DFT results

RPBE at r²SCAN's lattice run on ordered Hf0.5Zr0.5O2 (Pc), H interstitial next to Al on the Hf site (H_i–Al_Hf), polar orthorhombic phase, Hf and Zr in alternate (001) planes, charge -2, C1 symmetry, local vibrational mode: the 2nd highest of 3 finished: vibrational wavenumber in the harmonic approximation using a cell with 96 sites and a single k point = 1163 1/cm
GGA-PBEsol run on amorphous SiO2 with 4.1 OH per nm², band of the O-H stretch of weakly hydrogen-bonded OH bonded to Si (one mode per cell) at the reacting site after the step O-H* + SiCl4 → O-SiCl3* + HCl, 1.5 nm² cell (remark: such values missed their lab check in r2SCAN+rVV10; one small patch, and a learned potential made the glass; the product may have lower forms) finished: harmonic wavenumber = 3500 1/cm
rev-vdW-DF2 run on clean Co(0001), band of the up-and-down vibration of H bonded to three Co (one mode per cell) at the reacting site after the step EtSH → SEt* + H* (EtSH dissociates at a bond to H), 0.8 nm² cell (remark: such values missed their lab check in r2SCAN+rVV10; the product may have lower forms) finished: harmonic wavenumber = 1175 1/cm
ωB97X-D3(BJ) run on gaseous COI2, name: diiodooxocarbon finished: harmonic normal-mode frequency no. 1 of 6 counted from the lowest = 123 1/cm, harmonic normal-mode frequency no. 2 of 6 counted from the lowest = 316 1/cm, harmonic normal-mode frequency no. 3 of 6 counted from the lowest = 370 1/cm, harmonic normal-mode frequency no. 4 of 6 counted from the lowest = 467 1/cm, harmonic normal-mode frequency no. 5 of 6 counted from the lowest = 723 1/cm, harmonic normal-mode frequency no. 6 of 6 counted from the lowest = 1896 1/cm